At the r²SCAN level, a Ga atom (with a share of the trapped electrons; neighbours O at 1.87, 1.92 and 1.94 Å; nearest metal Ga at 2.46 Å; 4.96 Å from the defect) at interstitial H (charge -1; as a hydroxyl; nearest metals Zn at 2.4 Å, Zn at 2.5 Å, Ga at 2.6 Å, Ga at 2.8 Å and Zn at 3.0 Å) in a-Ga-Zn-O (cation ratio Ga:Zn = 1:1) (remark: a learned potential made the glass; metals trap two of the electrons; includes a lasting rearrangement of the glass) shows a change in atomic-sphere s occupancy Δns (same atom, with the defect minus without) of 0.09.
At the optB86b-vdW on r²SCAN geometries level, Zn on N's site in VN (P-6m2) (rich limits set by the pure elements or spontaneous vacancies, ignoring other compounds) (remark: not checked against measurements; a structure wasn't relaxed in its final electronic state) shows a heat of solution of bulk zinc at the V-rich limit of 6.54 eV and a heat of solution of bulk zinc at the N-rich limit of 9.27 eV.